{"compound": "BiSn2Ga(110)", "space_group": "I-42d, No. 122", "system": "4.5 Å thick", "method": "r2SCAN meta-GGA", "density of states N(E) averaged over approximately E_F ± 0.2 eV [states/eV per atom]": 0.359}
{"compound": "NdP5", "space_group": "P21/m", "method": "HSE06 hybrid DFT", "remark": "doubtful: the result may owe much to the strain of another method's geometry", "calculated bandgap energy [eV]": 0.00}
{"compound": "AgSc2Si2", "space_group": "P4/mbm, No. 127", "system": "neutral Sc on the Ag site, supercell of 30 atoms", "method": "HSE06 hybrid DFT", "density of states N(E) averaged over approximately E_F ± 0.4 eV [states/eV per atom]": 0.350}
{"compound": "GaCuO2", "space_group": "Pna21, No. 33", "system": "S substituting for O (site 2 of 2), 1-in-16 replacement", "method": "GGA-PBEsol", "substitutional energy [eV]": 1.60}
{"compound": "Ti3Sc", "system": "(001)-oriented film, thickness ≈ 9 Å, indexed as {0001} in the underlying hexagonal cell, La substituted for the outermost Sc", "method": "GGA-PBEsol", "density of states N(E) averaged over approximately E_F ± 0.2 eV [states/eV per atom]": 1.283}
{"compound": "Cu13Pd3", "space_group": "Amm2, No. 38", "system": "neutral Pd on the Cu site (site 6 of 7), supercell of 32 atoms", "method": "HSE06 hybrid DFT", "density of states N(E) averaged over approximately E_F ± 0.4 eV [states/eV per atom]": 0.235}
{"compound": "BaMgY2O5", "space_group": "Immm", "system": "(100) surface, 7.5 Å film", "method": "GGA-PBEsol", "E_surf [J/m^2]": 1.19}
{"compound": "Fe2CoGe", "space_group": "F-43m", "system": "Sc substituting for Co, 1 in 8", "method": "r2SCAN meta-GGA", "lattice constant a [angstrom]": 5.755, "average distance from the dopant site to its 8 nearest neighbors [angstrom]": 2.610, "ΔV_atom/V_atom [%]": 3.505}
{"compound": "WTiCN", "space_group": "P3, No. 143", "system": "Nb substituting for Ti (site 3 of 3), 1-in-9 replacement", "method": "r2SCAN+rVV10", "density of states N(E) averaged over approximately E_F ± 0.4 eV [states/eV per atom]": 0.313}
{"compound": "Mg2AgF5", "space_group": "Cmcm", "system": "neutral F vacancy (site 3 of 3), 48-atom cell", "method": "r2SCAN meta-GGA", "average outward displacement of the defect's nearest neighbors [angstrom]": 0.139, "max. displacement of host atoms [angstrom]": 0.658}
{"compound": "SnAu2Sb", "space_group": "R3m, No. 160", "method": "GGA-PBEsol", "formation energy [eV per atom]": -0.06}
{"compound": "ZnCo3", "space_group": "P-6m2, No. 187", "method": "GGA-PBEsol", "formation energy [eV per atom]": 0.02}